Calculated properties

According to RPBE, one adsorbed Ir atom on an Co(10-10) substrate has a d(ad–Co), shortest, most stable site of 2.41 angstrom, an elevation above the unadsorbed surface's outermost atom at the energetically lowest site of 1.38 angstrom, a q_Bader at the most stable adsorption site of -0.52 e and an absolute Hirshfeld spin moment of the adatom at its most stable site of 1.38 μB.